Calculated properties

Crystal	Symmetry	Functional	Result
In2Se	P-3m1	TM	volume 26 Å³/atom
Ni₅GeSn	P4/mmm, #123	DFT (r2SCAN)	density of states within about 0.2 eV of the Fermi level 0.512 states/eV per atom